We ran r²SCAN on SbAsO<sub>4</sub> (space group P2<sub>1</sub>/m) and found that its electronic permittivity is 3.87.
We ran r²SCAN on olivine-type Mg<sub>2</sub>SnSe<sub>4</sub> (remark: without LO-TO splitting) and found that its top optical phonon is 303 cm⁻¹.
When MoTc<sub>2</sub>B<sub>4</sub>C (space group P3m1) is calculated with DFT-LDA, the depth of absorption at 30.4 nm by TDDFT is 15.5 nm, the depth of absorption at 58.4 nm by TDDFT is 5.4 nm, the reflectance at 30.4 nm by TDDFT is 0.91 % and the reflectance at 58.4 nm by TDDFT is 39.7 %.
When cinnabar-type mercuric oxide (space group P3<sub>1</sub>21) is calculated with optB86b-vdW, the density is 10.72 g/cm³. Measurements on it find a density of 11.14 g/cm³ (trigonal).
When CsIn(SeO3)2 (space group R-3m) is calculated with r2SCAN+rVV10, the density is 4.74 g/cm³, the energy above competing phases is -36 meV/atom and the cohesive energy is 4.02 eV/atom.
We ran r²SCAN on SrCaNF (space group R3m) and found that its electronic permittivity by r2SCAN is 4.15.
We ran GGA-PBEsol on Na<sub>2</sub>Be<sub>2</sub>AsP (space group P-6m2) (temperature: 300) and found that its lattice thermal conductivity in its best direction at 300 K by the Boltzmann equation in PBEsol is 12.81 W/(m K), its mean lattice thermal conductivity with one isotope of each element at 300 K by the Boltzmann equation in PBEsol is 9.15 W/(m K), its share of the heat-carrying phonons' scattering that is by four-phonon collisions at 300 K by the Boltzmann equation in PBEsol is 23 % and its free path beyond which half of the heat is carried at 300 K by the Boltzmann equation in PBEsol is 19.2 nm.
We ran derived from harmonic phonons (r2SCAN+U, with PBEsol+U's Born charges) on CaCoSi2O6 (space group C2/c) and found that its harmonic heat capacity per volume at 298 K by r2SCAN+U is 2.51 MJ/(m³·K).
We ran an independent-particle absorption spectrum (r2SCAN, shifted to HSE06's gap) on Ge<sub>2</sub>TeSe (space group Cm) and found that its photon energy at which absorption reaches 1 per μm is 0.96 eV, its electronic permittivity by independent particles is 28.73, its spread of the onset of absorption between polarisations is 0.17 eV and its calculated height of the onset of absorption above the band gap is 0.06 eV.
We ran HSE on CuAlGeSiAs4 (space group I-4) and found that its calculated least direct gap is 1.20 eV.
We ran vdW-DF-cx on NbSe<sub>2</sub>Br<sub>2</sub> (space group P-1) and found that its energy of formation is -0.78 eV per atom.
We ran GGA-PBEsol on Zr3GeO8 (space group I-42m) and found that its energy of formation is -3.08 eV per atom.
We ran an optimally tuned hybrid with spin-orbit coupling on NaHg<sub>2</sub>ScO<sub>4</sub> (space group C2/m) and found that its calculated band gap is 4.04 eV.
We ran r2SCAN+D4 on TeSe (space group P3<sub>2</sub>21) and found that its calculated band gap is 0.76 eV. Experiment gives Se0.5Te0.5 (alloy, P3121) an optical gap of 0.75 eV (approximate, nominal composition, optical absorption).
We ran GGA-PBEsol on Ta<sub>2</sub>W (space group I4/mmm) and found that its logarithmic mean energy of the phonons that couple is 13.7 meV, its London penetration depth without defects is 34 nm, its coherence length without defects is 369 nm, its spread of the superconducting gap over the Fermi surface is 61 % and its product of λ and the phonons' mean square energy is 142 meV².
When NiAs-type titanium arsenide (space group P6<sub>3</sub>/mmc) is calculated with r²SCAN, the volume is 17.7 Å³ per atom.